{"formula": "V_O filled by two H in amorphous In-Ga-Zn-O, In:Ga:Zn = 2:1:3", "case": "averaged over sites", "xc": "HISS + transition-state theory with r2SCAN prefactors", "remark": "a learned potential made the glass; not checked against measurements; a larger cell would probably lower r2SCAN's barrier at some sites", "log10 hop frequency per second over the lowest barrier taking two H bonded to metals to one H bonded to a metal plus a hydroxyl, charge 0, 100 °C": -3.4, "log10 hop frequency per second over the lowest barrier taking two H bonded to metals to one H bonded to a metal plus a hydroxyl, charge 0, 250 °C": 1.3, "log10 hop frequency per second over the lowest barrier taking two H bonded to metals to one H bonded to a metal plus a hydroxyl, charge 0, 400 °C": 3.9}
{"formula": "H interstitial defect in amorphous InGaZnO4", "case": "averaged over sites", "xc": "HSE06 (relaxed in HSE06) + transition-state theory with r2SCAN prefactors", "remark": "a learned potential made the glass; not checked against measurements; only 18 of 64 sites gave a value; in r2SCAN it would probably ionise first at some sites; a larger cell would probably lower r2SCAN's barrier at most sites", "log10 k_hop(100 °C) in s⁻¹, minimum-Ea transfer of H from a metal cation to a lattice oxygen giving OH, charge state -1": -2.5, "log10 k_hop(250 °C) in s⁻¹, minimum-Ea transfer of H from a metal cation to a lattice oxygen giving OH, charge state -1": 2.0, "log10 k_hop(400 °C) in s⁻¹, minimum-Ea transfer of H from a metal cation to a lattice oxygen giving OH, charge state -1": 4.6}
{"formula": "H interstitial in amorphous In-Ga-Zn-O (In:Ga:Zn = 1:1:2)", "case": "averaged over sites", "xc": "HSE06 + transition-state theory with r2SCAN prefactors", "remark": "a learned potential made the glass; not checked against measurements", "log10 k_hop(100 °C) in s⁻¹, minimum-Ea H⁺ transfer to a neighbouring O, defect charge +1": 4.4, "log10 k_hop(250 °C) in s⁻¹, minimum-Ea H⁺ transfer to a neighbouring O, defect charge +1": 6.9, "log10 k_hop(400 °C) in s⁻¹, minimum-Ea H⁺ transfer to a neighbouring O, defect charge +1": 8.1}
{"formula": "interstitial H in amorphous In-Ga-Zn oxide (In:Ga:Zn = 3:2:1)", "case": "mean over sites", "xc": "HISS + transition-state theory with r2SCAN prefactors", "remark": "a learned potential made the glass; not checked against measurements", "log10 k_hop(100 °C) in s⁻¹, minimum-Ea H⁺ transfer to a neighbouring O, defect charge +1": 4.1, "log10 k_hop(250 °C) in s⁻¹, minimum-Ea H⁺ transfer to a neighbouring O, defect charge +1": 6.5, "log10 k_hop(400 °C) in s⁻¹, minimum-Ea H⁺ transfer to a neighbouring O, defect charge +1": 7.8}